## Ni [Fm-3m, cubic], Br(i) diffusion, ferromagnetic state
r2SCAN on rescaled RPBE geometries results
remark: not checked against measurements; the small cell strains the interstitial, raising its energy; the small cell strains the saddle, raising its energy; this functional tends to overestimate metals' moments
migration barrier for diffusion in three dimensions (without zero-point energy): 0.45 eV
migration barrier for diffusion in three dimensions (with zero-point energy from RPBE): 0.45 eV

## TaSi2 [P6222, hexagonal], O(i) diffusion
r²SCAN results
remark: not checked against measurements; reaching this path from the most stable site may cost more
migration barrier for diffusion in three dimensions (without zero-point energy): 0.68 eV
migration barrier for diffusion in three dimensions (with zero-point energy): 0.67 eV

## Au [Fm-3m, cubic], Cl(i) diffusion
r2SCAN+rVV10 on rescaled r2SCAN geometries results
remark: not checked against measurements; the small cell strains the interstitial, raising its energy; the small cell strains the saddle, raising its energy; the barrier differs much at the rougher settings that chose the path
migration barrier for diffusion in three dimensions (without zero-point energy): 0.37 eV
migration barrier for diffusion in three dimensions (with zero-point energy from r2SCAN): 0.35 eV

## TaB2 [P6/mmm, hexagonal], O(i) diffusion
RPBE on rescaled r2SCAN geometries results
remark: not checked against measurements; the real crystal is probably full of vacancies, unlike this ideal one; a lower path may have been missed
migration barrier for diffusion in three dimensions (without zero-point energy): 1.24 eV
migration barrier for diffusion in three dimensions (with zero-point energy from r2SCAN): 1.20 eV

## RuO2 [P42/mnm], B migration by the interstitial mechanism
PBEsol on rescaled r2SCAN geometries results
remark: not checked against measurements; run without spin, though r2SCAN would give the crystal moments
migration barrier for diffusion in three dimensions (without zero-point energy): 2.31 eV
migration barrier for diffusion in three dimensions (with zero-point energy from r2SCAN): 2.26 eV

## TiAl3 [I4/mmm, tetragonal], P(i) diffusion, via a kick-out step in which P replaces a lattice Al atom
r²SCAN results
remark: not checked against measurements
migration barrier for diffusion in three dimensions (without zero-point energy): 1.49 eV
migration barrier for diffusion in three dimensions (with zero-point energy): 1.48 eV

## NbAl3 [I4/mmm, tetragonal], S(i) diffusion
PBEsol on rescaled r2SCAN geometries results
remark: not checked against measurements; reaching this path from the most stable site may cost more
migration barrier for diffusion in three dimensions (without zero-point energy): 1.21 eV
migration barrier for diffusion in three dimensions (with zero-point energy from r2SCAN): 1.18 eV

## TiC [Fm-3m], F migration by the interstitial mechanism, at rest F takes a site of C and pushes that atom out
r²SCAN results
remark: not checked against measurements; a lower path may have been missed
migration barrier for diffusion in three dimensions (without zero-point energy): 4.69 eV
migration barrier for diffusion in three dimensions (with zero-point energy): 4.70 eV

## Ta [Im-3m, cubic], B(i) diffusion
PBEsol on rescaled r2SCAN geometries results
remark: the same calculation in r2SCAN missed its lab check on diffusivities
migration barrier for diffusion in three dimensions (without zero-point energy): 1.02 eV
migration barrier for diffusion in three dimensions (with zero-point energy from r2SCAN): 0.98 eV

## TaN [P-62m], Ar migration by the interstitial mechanism, on the way Ar takes a site of N and pushes that atom out
r²SCAN results
remark: not checked against measurements; the small cell strains the interstitial, raising its energy; the small cell strains the saddle, raising its energy; a lower path may have been missed
migration barrier for diffusion in three dimensions (without zero-point energy): 3.67 eV
migration barrier for diffusion in three dimensions (with zero-point energy): 3.66 eV

## RuSi [Pm-3m, cubic], He(i) diffusion
RPBE on rescaled r2SCAN geometries results
remark: not checked against measurements; the barrier differs much at the rougher settings that chose the path
migration barrier for diffusion in three dimensions (without zero-point energy): 0.42 eV
migration barrier for diffusion in three dimensions (with zero-point energy from r2SCAN): 0.36 eV

## TaC [Fm-3m, cubic], I(i) diffusion, resting state: I_C + kicked-out C
RPBE on rescaled r2SCAN geometries results
remark: not checked against measurements; the small cell strains the interstitial, raising its energy; the small cell strains the saddle, raising its energy; a lower path may have been missed
migration barrier for diffusion in three dimensions (without zero-point energy): 5.03 eV
migration barrier for diffusion in three dimensions (with zero-point energy from r2SCAN): 5.02 eV

## TiSi2 [Cmcm, orthorhombic], Ar(i) diffusion, via a kick-out step in which Ar replaces a lattice Si atom
PBEsol on rescaled r2SCAN geometries results
remark: not checked against measurements; the lowest interstitial has a host atom off its site, which may take a high barrier to reach; the small cell strains the interstitial, raising its energy; the small cell strains the saddle, raising its energy; one hop wasn't confirmed by a DFT saddle, so a barrier may be higher; a lower path may have been missed; reaching this path from the most stable site may cost more
migration barrier for diffusion in three dimensions (without zero-point energy): 1.67 eV
migration barrier for diffusion in three dimensions (with zero-point energy from r2SCAN): 1.67 eV

## TiSi [Pnma], Ar migration by the interstitial mechanism
r2SCAN+rVV10 on rescaled r2SCAN geometries results
remark: not checked against measurements; the small cell strains the interstitial, raising its energy; the small cell strains the saddle, raising its energy; the barrier for three-dimensional diffusion is at rougher settings; one hop wasn't confirmed by a DFT saddle, so a barrier may be higher
migration barrier for diffusion in three dimensions (without zero-point energy): 2.08 eV
migration barrier for diffusion in three dimensions (with zero-point energy from r2SCAN): 2.08 eV

## CoAl [Pm-3m, cubic], He(i) diffusion
PBEsol on rescaled r2SCAN geometries results
remark: not checked against measurements; run without spin, though r2SCAN would give the crystal moments; the barrier differs much at the rougher settings that chose the path
migration barrier for diffusion in three dimensions (without zero-point energy): 0.32 eV
migration barrier for diffusion in three dimensions (with zero-point energy from r2SCAN): 0.30 eV

## Nb [Im-3m], B migration by the interstitial mechanism
r2SCAN+rVV10 on rescaled r2SCAN geometries results
remark: the same calculation in r2SCAN missed its lab check on diffusivities
migration barrier for diffusion in three dimensions (without zero-point energy): 0.86 eV
migration barrier for diffusion in three dimensions (with zero-point energy from r2SCAN): 0.83 eV

## ZrN [Fm-3m], He migration by the interstitial mechanism
PBEsol on rescaled r2SCAN geometries results
remark: not checked against measurements
migration barrier for diffusion in three dimensions (without zero-point energy): 1.05 eV
migration barrier for diffusion in three dimensions (with zero-point energy from r2SCAN): 1.04 eV

## Ti5Si3 [P63/mcm, hexagonal], Cl(i) diffusion
RPBE on rescaled r2SCAN geometries results
remark: not checked against measurements
migration barrier for diffusion in three dimensions (without zero-point energy): 6.06 eV
migration barrier for diffusion in three dimensions (with zero-point energy from r2SCAN): 6.04 eV